Task: estimate the r²SCAN result for tetragonal Ir1 O4 Pt1 (I4$_{1}$md, no. 109).
Answer: ΔE$_{f}$ -0.76 eV atom⁻¹

Q: What does r²SCAN give for monoclinic Ac2 Er1 O6 Sc1 (P2$_{1}$/c, no. 14)?
A: The ΔE$_{f}$ is -3.81 eV atom⁻¹.

Task: estimate the r²SCAN result for hexagonal Cu1 Hf3 Pt2 Zn3 (P$\bar{6}$2m, no. 189).
Answer: ΔE$_{f}$ -0.70 eV atom⁻¹

Q: What does r²SCAN give for tetragonal As3 La2 Ni1 Pd4 (P$\bar{4}$m2, no. 115)?
A: The ΔE$_{f}$ is -0.89 eV atom⁻¹.